DFT results

| Compound | Case | Method | Remark | Hafnium 4f7/2 core-electron binding energy shift (ΔCEBE) from the same level in the substrate [eV] |
|---|---|---|---|---|
| aminated m-HfO2(001) (3.8 μ-NH2 nm⁻², 3.8 μ-OH nm⁻²) | Hf atom (bonded to 4 Cl, and to O and N of the surface) of intact adsorbed HfCl4, adsorbate coverage of 0.95 per nm² | HSE06 ΔSCF on r²SCAN+rVV10 geometries | its lab check passed, but had no case like this; the surface is metastable, as it has a lower form; less sure for a transition metal in a compound | 0.84 |